When RbSc5Se8 in C2/m is calculated with PET-OMat-S (machine-learned potential), the shear modulus (Hill average) is 22.54 GPa, the Young's modulus (Hill average) is 56.52 GPa, the highest zone-centre vibration of the computed cell is 296.5 cm⁻¹, the Poisson's ratio (Hill average) is 0.254, the longitudinal speed of sound in a polycrystal is 4.008 km/s and the transverse speed of sound in a polycrystal is 2.303 km/s.
When the (001) surface of Ti2ZnO in Cmcm (8.2 Å film) is calculated with PBEsol, the work function is 3.66 eV.